an uncharged 180° domain wall in an SnS-type monolayer of PbGeSe2 (Ge and Se above, Pb and Se below), started on a row with an upper metal, two walls per 10 cells by r²SCAN+rVV10 (remark: not checked against measurements; the wall may be at a saddle, and functionals differ widely) -> wall energy (negative if stripes are preferred) 72.02 meV/Å, wall width (from the steepest gradient between rows) 6.2 Å, peak polar displacement between the walls as a share of the uniform layer's 1.16
uncharged 180° wall between polar domains in SnS-structured monolayer SiSe, initial wall position between rows, 10-cell supercell containing two walls by DFT (LDA) (remark: not checked against measurements; the walls overlap; the gap closes, so it's sensitive to the k-mesh; the wall may be at a saddle, and functionals differ widely) -> wall energy (negative if stripes are preferred) 58.61 meV/Å
uncharged 180° domain wall in an NbOI2-type monolayer of NbOClBr (Cl and Br on alternate bridges, with the metals paired across Cl), started between two pairs of chains, two walls per 4 cells by DFT (LDA) (remark: not checked against measurements; the wall may be at a saddle, and functionals differ widely) -> wall energy (negative if stripes are preferred) 0.02 meV/Å, wall width (from the steepest gradient between rows) 4.1 Å, peak polar displacement between the walls as a share of the uniform layer's 0.99
uncharged 180° wall between polar domains in SnS-structured monolayer GeS, at -2% strain along the armchair axis with the other axis held, started on a row with an upper metal, two walls per 6 cells by DFT (PBEsol) (remark: not checked against measurements; the wall may be at a saddle, and functionals differ widely) -> wall energy (negative if stripes are preferred) 42.63 meV/Å, peak polar displacement between the walls as a share of the uniform layer's 0.68
uncharged 180° domain wall in an NbOI2-type monolayer of NbOClI (Cl above, I below), started between two pairs of chains, two walls per 4 cells by DFT (PBEsol) (remark: not checked against measurements; the wall may be at a saddle, and functionals differ widely) -> wall energy (negative if stripes are preferred) -0.03 meV/Å, wall width (from the steepest gradient between rows) 4.2 Å, peak polar displacement between the walls as a share of the uniform layer's 0.99